Computed values

According to r²SCAN, Y2ZnAl3 (space group Fmmm) has a 44 component of the elastic stiffness tensor in Voigt notation of 73.5 GPa, a 55 component of the elastic stiffness tensor in Voigt notation of 73.0 GPa and a 66 component of the elastic stiffness tensor in Voigt notation of 73.7 GPa.
According to r²SCAN, K3NO4 (space group Pnma, No. 62) has a 11 component of the elastic stiffness tensor in Voigt notation of 75.7 GPa, a 12 component of the elastic stiffness tensor in Voigt notation of 30.7 GPa, a 13 component of the elastic stiffness tensor in Voigt notation of 34.7 GPa, a 22 component of the elastic stiffness tensor in Voigt notation of 64.2 GPa, a 23 component of the elastic stiffness tensor in Voigt notation of 28.4 GPa and a 33 component of the elastic stiffness tensor in Voigt notation of 53.8 GPa.
At the r²SCAN level, Y8Sn5Ge (space group I-4) shows a 11 component of the elastic stiffness tensor in Voigt notation of 138 GPa, a 12 component of the elastic stiffness tensor in Voigt notation of 29.6 GPa, a 13 component of the elastic stiffness tensor in Voigt notation of 29.0 GPa, a 33 component of the elastic stiffness tensor in Voigt notation of 130 GPa, a 44 component of the elastic stiffness tensor in Voigt notation of 30.1 GPa and a 66 component of the elastic stiffness tensor in Voigt notation of 34.7 GPa.
According to r²SCAN, Zr3Ti2 (space group C2/c, No. 15) has a 44 component of the elastic stiffness tensor in Voigt notation of 32.6 GPa, a 55 component of the elastic stiffness tensor in Voigt notation of 36.2 GPa, a 66 component of the elastic stiffness tensor in Voigt notation of 42.1 GPa, a 15 component of the elastic stiffness tensor in Voigt notation of 1.5 GPa, a 25 component of the elastic stiffness tensor in Voigt notation of -2.8 GPa and a 35 component of the elastic stiffness tensor in Voigt notation of -0.7 GPa.
According to r²SCAN, Sr2CaAl (space group P4mm, No. 99) has a 11 component of the elastic stiffness tensor in Voigt notation of 42.5 GPa, a 12 component of the elastic stiffness tensor in Voigt notation of 5.6 GPa, a 13 component of the elastic stiffness tensor in Voigt notation of 11.0 GPa, a 33 component of the elastic stiffness tensor in Voigt notation of 38.1 GPa, a 44 component of the elastic stiffness tensor in Voigt notation of 15.6 GPa and a 66 component of the elastic stiffness tensor in Voigt notation of 15.1 GPa.
At the r²SCAN+rVV10 level, CaZnBi2 (space group I4/mmm, No. 139) shows a 11 component of the elastic stiffness tensor in Voigt notation of 90.1 GPa, a 12 component of the elastic stiffness tensor in Voigt notation of 40.1 GPa, a 13 component of the elastic stiffness tensor in Voigt notation of 25.8 GPa, a 33 component of the elastic stiffness tensor in Voigt notation of 44.3 GPa, a 44 component of the elastic stiffness tensor in Voigt notation of 14.2 GPa and a 66 component of the elastic stiffness tensor in Voigt notation of 34.8 GPa.
According to r²SCAN+U+rVV10, MgCr2F12 (space group P-1, No. 2) has a 44 component of the elastic stiffness tensor in Voigt notation of 19.9 GPa, a 55 component of the elastic stiffness tensor in Voigt notation of 22.0 GPa, a 66 component of the elastic stiffness tensor in Voigt notation of 21.4 GPa, a 14 component of the elastic stiffness tensor in Voigt notation of -4.3 GPa, a 15 component of the elastic stiffness tensor in Voigt notation of -3.7 GPa and a 16 component of the elastic stiffness tensor in Voigt notation of -0.8 GPa.
According to r²SCAN, TbRuGe (space group Pnma, No. 62) has a 11 component of the elastic stiffness tensor in Voigt notation of 202 GPa, a 12 component of the elastic stiffness tensor in Voigt notation of 86.9 GPa, a 13 component of the elastic stiffness tensor in Voigt notation of 90.9 GPa, a 22 component of the elastic stiffness tensor in Voigt notation of 203 GPa, a 23 component of the elastic stiffness tensor in Voigt notation of 124 GPa and a 33 component of the elastic stiffness tensor in Voigt notation of 181 GPa.
At the r²SCAN+U level, Sr3Ga8Ti3O20 (space group P-1) shows a 45 component of the elastic stiffness tensor in Voigt notation of -3.0 GPa, a 46 component of the elastic stiffness tensor in Voigt notation of -0.9 GPa and a 56 component of the elastic stiffness tensor in Voigt notation of -9.1 GPa.
At the r²SCAN+rVV10 level, AgBi3Te5 (space group C2/m, No. 12) shows a 11 component of the elastic stiffness tensor in Voigt notation of 49.2 GPa, a 12 component of the elastic stiffness tensor in Voigt notation of 29.2 GPa, a 13 component of the elastic stiffness tensor in Voigt notation of 29.2 GPa, a 22 component of the elastic stiffness tensor in Voigt notation of 65.5 GPa, a 23 component of the elastic stiffness tensor in Voigt notation of 22.6 GPa and a 33 component of the elastic stiffness tensor in Voigt notation of 65.6 GPa.
According to r²SCAN+rVV10, PdInTe4 (space group C2/m) has a 46 component of the elastic stiffness tensor in Voigt notation of -2.2 GPa.
At the r²SCAN level, Ce2Rh2Ga (space group C2/c) shows a 44 component of the elastic stiffness tensor in Voigt notation of 20.9 GPa, a 55 component of the elastic stiffness tensor in Voigt notation of 21.9 GPa, a 66 component of the elastic stiffness tensor in Voigt notation of 36.7 GPa, a 15 component of the elastic stiffness tensor in Voigt notation of -13.0 GPa, a 25 component of the elastic stiffness tensor in Voigt notation of 5.9 GPa and a 35 component of the elastic stiffness tensor in Voigt notation of -3.2 GPa.
According to r²SCAN, RhPd8 (space group I4/mmm, No. 139) has a 11 component of the elastic stiffness tensor in Voigt notation of 294 GPa, a 12 component of the elastic stiffness tensor in Voigt notation of 116 GPa, a 13 component of the elastic stiffness tensor in Voigt notation of 161 GPa, a 33 component of the elastic stiffness tensor in Voigt notation of 247 GPa, a 44 component of the elastic stiffness tensor in Voigt notation of 94.5 GPa and a 66 component of the elastic stiffness tensor in Voigt notation of 47.1 GPa.
According to r²SCAN, Hf3AuC (space group Cmcm, No. 63) has a 44 component of the elastic stiffness tensor in Voigt notation of 90.1 GPa, a 55 component of the elastic stiffness tensor in Voigt notation of 97.9 GPa and a 66 component of the elastic stiffness tensor in Voigt notation of 86.4 GPa.
At the r²SCAN level, Pt8B2P (space group C2/m, No. 12) shows a 46 component of the elastic stiffness tensor in Voigt notation of 33.8 GPa.
At the r²SCAN+U level, Ca2CoHfO6 (space group P2_1/c, No. 14) shows a 46 component of the elastic stiffness tensor in Voigt notation of 4.4 GPa.
At the r²SCAN level, Sr2CuAl2 (space group Immm) shows a 44 component of the elastic stiffness tensor in Voigt notation of 16.8 GPa, a 55 component of the elastic stiffness tensor in Voigt notation of 15.1 GPa and a 66 component of the elastic stiffness tensor in Voigt notation of 36.5 GPa.
At the r²SCAN level, Ta2WMo6 (space group C2/m, No. 12) shows a 44 component of the elastic stiffness tensor in Voigt notation of 126 GPa, a 55 component of the elastic stiffness tensor in Voigt notation of 137 GPa, a 66 component of the elastic stiffness tensor in Voigt notation of 124 GPa, a 15 component of the elastic stiffness tensor in Voigt notation of -17.2 GPa, a 25 component of the elastic stiffness tensor in Voigt notation of 26.3 GPa and a 35 component of the elastic stiffness tensor in Voigt notation of -10.8 GPa.
According to r²SCAN, Mg15Zn (space group P-6m2, No. 187) has a 11 component of the elastic stiffness tensor in Voigt notation of 73.6 GPa, a 12 component of the elastic stiffness tensor in Voigt notation of 28.8 GPa, a 13 component of the elastic stiffness tensor in Voigt notation of 20.0 GPa, a 33 component of the elastic stiffness tensor in Voigt notation of 83.2 GPa and a 44 component of the elastic stiffness tensor in Voigt notation of 21.7 GPa.
At the r²SCAN+rVV10 level, Ba(C2H2O4)(C2O4)·2H2O (space group C2/c, No. 15) shows a 46 component of the elastic stiffness tensor in Voigt notation of -3.4 GPa.
According to r²SCAN, Y2Ni3AuSi4 (space group P-4m2, No. 115) has a 11 component of the elastic stiffness tensor in Voigt notation of 250 GPa, a 12 component of the elastic stiffness tensor in Voigt notation of 67.8 GPa, a 13 component of the elastic stiffness tensor in Voigt notation of 112 GPa, a 33 component of the elastic stiffness tensor in Voigt notation of 238 GPa, a 44 component of the elastic stiffness tensor in Voigt notation of 86.5 GPa and a 66 component of the elastic stiffness tensor in Voigt notation of 52.7 GPa.
At the r²SCAN level, Co3Ir (space group I4/mmm) shows a 11 component of the elastic stiffness tensor in Voigt notation of 315 GPa, a 12 component of the elastic stiffness tensor in Voigt notation of 185 GPa, a 13 component of the elastic stiffness tensor in Voigt notation of 189 GPa, a 33 component of the elastic stiffness tensor in Voigt notation of 320 GPa, a 44 component of the elastic stiffness tensor in Voigt notation of 153 GPa and a 66 component of the elastic stiffness tensor in Voigt notation of 151 GPa.
According to r²SCAN, BaPtSnGe2 (space group I4mm, No. 107) has a 11 component of the elastic stiffness tensor in Voigt notation of 126 GPa, a 12 component of the elastic stiffness tensor in Voigt notation of 58.6 GPa, a 13 component of the elastic stiffness tensor in Voigt notation of 54.3 GPa, a 33 component of the elastic stiffness tensor in Voigt notation of 126 GPa, a 44 component of the elastic stiffness tensor in Voigt notation of 40.2 GPa and a 66 component of the elastic stiffness tensor in Voigt notation of 38.3 GPa.
At the r²SCAN+rVV10 level, Sr2InS4 (space group P-1, No. 2) shows a 44 component of the elastic stiffness tensor in Voigt notation of 21.8 GPa, a 55 component of the elastic stiffness tensor in Voigt notation of 23.9 GPa, a 66 component of the elastic stiffness tensor in Voigt notation of 23.6 GPa, a 14 component of the elastic stiffness tensor in Voigt notation of -1.6 GPa, a 15 component of the elastic stiffness tensor in Voigt notation of 0.5 GPa and a 16 component of the elastic stiffness tensor in Voigt notation of 1.4 GPa.
At the r²SCAN+rVV10 level, C20H20CdN2O8 (space group P-1) shows a 11 component of the elastic stiffness tensor in Voigt notation of 25.7 GPa, a 12 component of the elastic stiffness tensor in Voigt notation of 12.2 GPa, a 13 component of the elastic stiffness tensor in Voigt notation of 16.1 GPa, a 22 component of the elastic stiffness tensor in Voigt notation of 23.2 GPa, a 23 component of the elastic stiffness tensor in Voigt notation of 22.0 GPa and a 33 component of the elastic stiffness tensor in Voigt notation of 66.4 GPa.
According to r²SCAN, Hf2ON2 (space group P1, No. 1) has a 44 component of the elastic stiffness tensor in Voigt notation of 108 GPa, a 55 component of the elastic stiffness tensor in Voigt notation of 105 GPa, a 66 component of the elastic stiffness tensor in Voigt notation of 104 GPa, a 14 component of the elastic stiffness tensor in Voigt notation of 0.0 GPa, a 15 component of the elastic stiffness tensor in Voigt notation of -0.4 GPa and a 16 component of the elastic stiffness tensor in Voigt notation of -0.8 GPa.
At the r²SCAN level, Sr3Au2Zn4 (space group C2/m, No. 12) shows a 11 component of the elastic stiffness tensor in Voigt notation of 61.6 GPa, a 12 component of the elastic stiffness tensor in Voigt notation of 43.1 GPa, a 13 component of the elastic stiffness tensor in Voigt notation of 30.3 GPa, a 22 component of the elastic stiffness tensor in Voigt notation of 80.3 GPa, a 23 component of the elastic stiffness tensor in Voigt notation of 43.1 GPa and a 33 component of the elastic stiffness tensor in Voigt notation of 66.3 GPa.
According to r²SCAN, Zr2AgN (space group Cmcm, No. 63) has a 11 component of the elastic stiffness tensor in Voigt notation of 277 GPa, a 12 component of the elastic stiffness tensor in Voigt notation of 62.4 GPa, a 13 component of the elastic stiffness tensor in Voigt notation of 102 GPa, a 22 component of the elastic stiffness tensor in Voigt notation of 219 GPa, a 23 component of the elastic stiffness tensor in Voigt notation of 106 GPa and a 33 component of the elastic stiffness tensor in Voigt notation of 291 GPa.
At the r²SCAN+rVV10 level, Hf3Se2 (space group I4/mmm) shows a 11 component of the elastic stiffness tensor in Voigt notation of 200 GPa, a 12 component of the elastic stiffness tensor in Voigt notation of 104 GPa, a 13 component of the elastic stiffness tensor in Voigt notation of 29.2 GPa, a 33 component of the elastic stiffness tensor in Voigt notation of 57.1 GPa, a 44 component of the elastic stiffness tensor in Voigt notation of 36.5 GPa and a 66 component of the elastic stiffness tensor in Voigt notation of 128 GPa.
According to r²SCAN, MnNiPdPt (space group Pmmm, No. 47) has a 11 component of the elastic stiffness tensor in Voigt notation of 245 GPa, a 12 component of the elastic stiffness tensor in Voigt notation of 158 GPa, a 13 component of the elastic stiffness tensor in Voigt notation of 157 GPa, a 22 component of the elastic stiffness tensor in Voigt notation of 247 GPa, a 23 component of the elastic stiffness tensor in Voigt notation of 134 GPa and a 33 component of the elastic stiffness tensor in Voigt notation of 260 GPa.
At the r²SCAN+rVV10 level, Cs2Mg(SCN)4·2H2O (space group C2/c, No. 15) shows a 44 component of the elastic stiffness tensor in Voigt notation of 5.9 GPa, a 55 component of the elastic stiffness tensor in Voigt notation of 12.5 GPa, a 66 component of the elastic stiffness tensor in Voigt notation of 5.3 GPa, a 15 component of the elastic stiffness tensor in Voigt notation of 6.0 GPa, a 25 component of the elastic stiffness tensor in Voigt notation of -0.9 GPa and a 35 component of the elastic stiffness tensor in Voigt notation of -3.2 GPa.
According to r²SCAN+U, MgFe3(PO4)3 (space group P1, No. 1) has a 44 component of the elastic stiffness tensor in Voigt notation of 13.2 GPa, a 55 component of the elastic stiffness tensor in Voigt notation of 15.9 GPa, a 66 component of the elastic stiffness tensor in Voigt notation of 27.0 GPa, a 14 component of the elastic stiffness tensor in Voigt notation of -14.4 GPa, a 15 component of the elastic stiffness tensor in Voigt notation of 1.4 GPa and a 16 component of the elastic stiffness tensor in Voigt notation of 2.4 GPa.